Task: estimate the ωB97M-V//ωB97X-D3(BJ) result for gaseous FeF(CO)3 (name: tricarbonylfluoroiron) (remark: not checked against measurements; a ground state's spin is unsure; spin-contaminated).
Answer: vertical electron affinity 1.52 eV and adiabatic electron affinity 2.06 eV

Task: estimate the B2GP-PLYP-D3(BJ)//ωB97X-D3(BJ) result for gaseous CuMe2 (name: dimethylcopper) (remark: not checked against measurements; the double hybrid and the other functionals disagree).
Answer: vertical electron affinity 2.13 eV, adiabatic electron affinity 3.07 eV and anion vertical detachment energy 3.18 eV